Calculated properties

pristine W(110) compared with an amorphous Si3N4 surface carrying 4.3 NH2 and 4.3 NH groups per nm², initial uptake of Mo(C6H6)2 after the inhibitor acetic acid (100 Pa; a layer with a one-molecule gap in each cell wherever it stays), at 10 Pa precursor by transition-state theory on rev-vdW-DF2//r²SCAN+rVV10 (no better than guessing on published processes) (remark: this method missed its lab check on sticking probabilities; first steps on ideal surfaces, not a film's selectivity; one patch of a glass that a learned potential made; the slab has a lower form; this approach missed its lab check on selectivity; uptake on Si3N4 is rough; uptake on W(110) is rough) -> log10 of the uptake rate on W(110) over that on Si3N4 (150 °C) -32.3, log10 of the uptake rate on W(110) over that on Si3N4 (250 °C) -26.2, log10 of the uptake rate on W(110) over that on Si3N4 (350 °C) -22.0